DFT results

Formula, Space group, System, Method, Remark, ⁴³Ca Fermi-contact hyperfine constant [MHz], Anisotropic ⁴³Ca hyperfine constant b (A∥ = a + 2b) [MHz]
wurtzite AlN, P63mc, "Ca on Al's site next to interstitial H, charge +1, spin 1/2, about C1 symmetry, nucleus: Ca with 5 N at 2.17 to 2.86 Å, part of the defect, 2.24 Å from the atom with the most spin", DD-PBE0 on HSE06 geometries, the isotropic part lacks core polarization, -23.4, -6.87